formula & system & functional & remark & result \\
\hline
5-layer stack of WSe2 in AbA BcB CaC BcB CbC stacking & site letters run upward through the stack, cations lowercase and anions uppercase & r2SCAN+rVV10 & not checked against measurements & mean electrostatic potential at layer 2's atoms minus layer 1's (from the bottom) -40.1 mV; electron transfer upward from layer 1 to layer 2 1.34 ×10¹² cm⁻²; mean electrostatic potential at layer 3's atoms minus layer 2's (from the bottom) -47.1 mV; electron transfer upward from layer 2 to layer 3 1.45 ×10¹² cm⁻²; mean electrostatic potential at layer 4's atoms minus layer 3's (from the bottom) 46.4 mV; electron transfer upward from layer 3 to layer 4 -1.46 ×10¹² cm⁻² \\
4-layer MoS$_2$ with AbA CaC AbA BaB stacking & site letters run upward through the stack, cations lowercase and anions uppercase & LDA & not checked against measurements & mean electrostatic potential at layer 2's atoms minus layer 1's (from the bottom) 94.5 mV; mean electrostatic potential at layer 3's atoms minus layer 2's (from the bottom) -81.7 mV; mean electrostatic potential at layer 4's atoms minus layer 3's (from the bottom) -15.3 mV \\
a 5-layer stack of MoSe2 in AbA BcB CaC AbA BcB stacking & sites lettered from the bottom, anions in capitals & LDA & not checked against measurements & mean electrostatic potential at layer 2's atoms minus layer 1's (from the bottom) -53.7 mV; mean electrostatic potential at layer 3's atoms minus layer 2's (from the bottom) -68.7 mV; mean electrostatic potential at layer 4's atoms minus layer 3's (from the bottom) -68.5 mV; mean electrostatic potential at layer 5's atoms minus layer 4's (from the bottom) -81.3 mV \\
4-layer stack of BN in Ab Bc Ca Ac stacking & site letters run upward through the stack, cations lowercase and anions uppercase & optB86b-vdW & not checked against measurements & mean electrostatic potential at layer 2's atoms minus layer 1's (from the bottom) 163.0 mV; mean electrostatic potential at layer 3's atoms minus layer 2's (from the bottom) 144.1 mV; mean electrostatic potential at layer 4's atoms minus layer 3's (from the bottom) -19.1 mV \\